DFT results

- Ca-doped zinc-blende Zn0.67Mg0.33O (16.7% of cations replaced), stress-free, one quasi-random Zn24Mg16Ca8O48 cell: r²SCAN+rVV10 ECN(O) 3.8, average bond distance of O to its bonded neighbors 1.997 angstrom
- zinc-doped Hf0.5Zr0.5O2 in the polar Pca2_1 phase, Zn on 3.12% of cation sites with compensating V_O on 1.56% of O sites, clamped to the polar phase's (001) plane at +2% biaxial strain, in its own lowest orientation, one quasi-random Zr16Hf15ZnO63 cell: r²SCAN+rVV10 ECN(O) 3.3, average bond distance of O to its bonded neighbors 2.141 angstrom
- Hf0.5Zr0.5O2:Sn (Pca2₁, Sn on 6.25% of cation sites), clamped to the polar phase's (001) plane at -2% biaxial strain, in its own lowest orientation, one quasi-random Hf15Zr15Sn2O64 cell: r²SCAN+rVV10 ECN(O) 3.4, average bond distance of O to its bonded neighbors 2.134 angstrom
- tetragonal (P42/nmc) ZrO2 with Sr on 3.12% of the cation sites and Nb on 6.25% of the cation sites, stress-free, one quasi-random Zr29Nb2SrO64 cell: r²SCAN+rVV10 ECN(O) 3.2, average bond distance of O to its bonded neighbors 2.144 angstrom
- tetragonal P42/nmc Hf0.25Zr0.75O2 with Si substituting 6.25% of the cations, stress-free, one quasi-random Zr23Hf7Si2O64 cell: r²SCAN+rVV10 ECN(O) 3.0, average bond distance of O to its bonded neighbors 2.075 angstrom
- antipolar Pbca phase of ZrO2 with Sr and Mo substituted on 3.12% and 3.12% of the cation sites, respectively, stress-free, one quasi-random Zr30SrMoO64 cell: r²SCAN+rVV10 ECN(O) 3.3, average bond distance of O to its bonded neighbors 2.138 angstrom
- monoclinic (P21/c) Hf0.75Zr0.25O2 with Si on 6.25% of the cation sites, stress-free, one quasi-random Hf23Zr7Si2O64 cell: r²SCAN+rVV10 ECN(O) 3.1, average bond distance of O to its bonded neighbors 2.073 angstrom
- polar orthorhombic ZrO2 (space group Pca2_1) with 6.25% of the cations replaced by Mg and 6.25% by W, stress-free, one quasi-random Zr28Mg2W2O64 cell: r²SCAN+rVV10 ECN(O) 3.3, average bond distance of O to its bonded neighbors 2.120 angstrom